At the HSE06 ΔSCF on r2SCAN+rVV10 geometries level, a surface Hf atom (bonded to 6 O, and to O of the adsorbate; 1.8 Å below the adsorbate-free surface's top heavy atom) beside the adsorbed product of the step O-H* + O-Hf(OMe)3* → (O)2Hf(OMe)2* + MeOH (earlier: Hf(OMe)4 monomer binds at O-H and loses OMe as MeOH) on hydroxylated (1̄11) surface of monoclinic HfO₂ with 2.3 terminal and 2.3 bridging OH groups per nm² (at a coverage of 0.76/nm²) (remark: its lab check passed, but had no case like this; the product may have lower forms; less sure for a transition metal in a compound) shows a core-level Hf 4f7/2 binding-energy shift (relative to the substrate's own line) of 0.10 eV.